1. Cd2Zn3O5 (Imm2), silver substitutional on cadmium, sublattice concentration 1/6: DFT-r2SCAN a-axis length 3.291 Å, b-axis lattice constant 16.63 Å, unit cell dimension c 4.868 Å, avg. dopant–NN distance (4 neighbors) 2.220 Å, relative change in volume per atom -0.565 %
2. B2 CoAl (Pm-3m), Mn substituting for Al, 3.12% Mn: DFT-PBEsol a-axis length 2.823 Å, avg. dopant–NN distance (8 neighbors) 2.445 Å, relative change in volume per atom 0.006 %
3. Pt4Si (P4/nmm): DFT-r2SCAN a-axis length 3.951 Å, unit cell dimension c 9.857 Å
4. Pb3Sn2HgTe6 (P-1), bismuth substitutional on tellurium (next to 3 Pb and 3 Sn), sublattice concentration 1/18: DFT-PBEsol a-axis length 4.462 Å, b-axis lattice constant 8.889 Å, unit cell dimension c 10.02 Å, avg. dopant–NN distance (6 neighbors) 3.151 Å, relative change in volume per atom -0.263 %
5. Hf2TiSSe5 (P3m1), bromine substitutional on sulfur, sublattice concentration 1/4: r²SCAN+D3(BJ) a-axis length 3.666 Å, unit cell dimension c 18.39 Å, avg. dopant–NN distance (3 neighbors) 2.777 Å, relative change in volume per atom 0.517 %
6. Ca4MgAg3 (P4/mmm): DFT-r2SCAN a-axis length 5.265 Å, unit cell dimension c 7.610 Å
7. In5GaP5As (Cm), Te substituting for P (site 5 of 5), 1 in 15: DFT-r2SCAN a-axis length 15.43 Å, b-axis lattice constant 4.207 Å, unit cell dimension c 9.938 Å, avg. dopant–NN distance (4 neighbors) 2.827 Å, relative change in volume per atom 2.695 %
8. Ga5As4Sb (Cm): DFT-PBEsol a-axis length 7.060 Å, b-axis lattice constant 12.29 Å, unit cell dimension c 16.88 Å